Computed values

Task: estimate the derived from the filling of voids (a learned potential's choice of filling) result for LiGd2MoO6 (P-1) (element: Li).
Answer: capacity on filling it with Li 52 mAh/g

Task: estimate the derived from the filling of voids (a learned potential's choice of filling) result for γ-MnO<sub>2</sub> (C2/m, #12).
Answer: capacity on filling it with Li 100 mAh/g

Task: estimate the derived from the filling of voids (a learned potential's choice of filling) result for Ca2NiMnO6 (R3) (element: Li).
Answer: capacity on filling it with Li 90 mAh/g

Q: What does r2SCAN+U give for Cr<sub>2</sub>VO<sub>7</sub> (P6<sub>3</sub>, #173)?
A: The capacity on filling it with Li is 98 mAh/g and the mean voltage of filling it with Li is 3.40 V.

Q: What does r2SCAN+U give for CdMoF6 (R-3)?
A: The capacity on filling it with Li is 81 mAh/g and the mean voltage of filling it with Li is 3.63 V.

Q: What does derived from the filling of voids (a learned potential's choice of filling) give for FeAlNbO<sub>6</sub> (P1, #1) (element: Li)?
A: The capacity on filling it with Li is 96 mAh/g.

Task: estimate the r2SCAN+U result for SrNi<sub>4</sub>O<sub>8</sub> (R-3m, #166).
Answer: capacity on filling it with Li 115 mAh/g and mean voltage of filling it with Li 3.14 V

Task: estimate the derived from the filling of voids (a learned potential's choice of filling) result for FeScNbO<sub>6</sub> (P1, #1) (element: Li).
Answer: capacity on filling it with Li 90 mAh/g

Q: What does derived from the filling of voids (a learned potential's choice of filling) give for BaNi<sub>2</sub>Ge<sub>2</sub>O<sub>8</sub> (P-1, #2) (element: Li)?
A: The capacity on filling it with Li is 99 mAh/g.

Q: What does derived from the filling of voids (a learned potential's choice of filling) give for CuNiMn<sub>3</sub>O<sub>8</sub> (R3m, #160) (element: Li)?
A: The capacity on filling it with Li is 64 mAh/g.

Q: What does r2SCAN+U give for FeInF<sub>6</sub> (R-3, #148)?
A: The capacity on filling it with Li is 92 mAh/g and the mean voltage of filling it with Li is 3.25 V.

Q: What does derived from the filling of voids (a learned potential's choice of filling) give for CoF4 (I41md) (element: Li)?
A: The capacity on filling it with Li is 97 mAh/g.

Q: What does derived from the filling of voids (a learned potential's choice of filling) give for MgMn<sub>2</sub>Cr<sub>2</sub>O<sub>8</sub> (Imm2, #44) (element: Li)?
A: The capacity on filling it with Li is 72 mAh/g.

Task: estimate the derived from the filling of voids (a learned potential's choice of filling) result for CoGeF<sub>8</sub> (P2<sub>1</sub>/c, #14).
Answer: capacity on filling it with Li 92 mAh/g

Task: estimate the r2SCAN+U result for DyCrO4 (I41/amd).
Answer: capacity on filling it with Li 94 mAh/g and mean voltage of filling it with Li 2.48 V

Q: What does derived from the filling of voids (a learned potential's choice of filling) give for MgCo<sub>2</sub>V<sub>2</sub>O<sub>8</sub> (C2/m, #12)?
A: The capacity on filling it with Li is 71 mAh/g.